Compound; Case; Theory; Remark; Result
hydroxylated (-111) surface of monoclinic ZrO2 with 4.5 bridging OH groups per nm²; C atom (bonded to 2 O and C) of intact adsorbed tBuCOOH, adsorbate coverage of 0.75 per nm²; r2SCAN on r2SCAN+rVV10 geometries; "at best metastable, as a reacted form is lower; less sure, as electrons probably drifted into a level that the hole pulls down"; "q_Bader(C) with the core hole (hole charge included) 0.49 e; gain in QTAIM electron population of the adsorbate due to the core hole (exaggerates the charge transfer) 0.23"
bare, unpassivated (1-102) surface of the α polymorph of Al2O3; C atom (bonded to 3 H and C) of intact adsorbed acetic acid, adsorbate coverage of 0.82 per nm²; r2SCAN on r2SCAN+rVV10 geometries; at best metastable, as a reacted form is lower; "initial-state Bader charge of C (no core hole) 0.00 e; q_Bader(C) with the core hole (hole charge included) -1.10 e; gain in QTAIM electron population of the adsorbate due to the core hole (exaggerates the charge transfer) 0.18"